DFT results

## splitting of chemisorbed AlHCl into adsorbed AlCl and a hydrogen adatom on Al-terminated θ-CuAl₂(001)
rev-vdW-DF2 results
length of the breaking Al-H bond in the transition state: 3.89 Å
ν_imag of the transition state (magnitude, slab frozen): 18 cm^-1
net Bader charge on the adsorbate in the activated complex: -0.77 e
ZPE(TS) − ZPE(reactant state): -0.04 eV

## reaction TiCpCl2* + AlH(CH3)2Cl* → TiHCpCl2* + Al(CH3)2Cl* on Al-terminated Al3Ti(110)
rev-vdW-DF2 results
remark: a much lower path may exist
length of the breaking Al-H bond in the transition state: 2.01 Å
Ti-H bond length in the transition state (forming bond): 2.54 Å
ν_imag of the transition state (magnitude, slab frozen): 187 cm^-1
net Bader charge on the adsorbate in the activated complex: -1.46 e
ZPE(TS) − ZPE(reactant state): -0.03 eV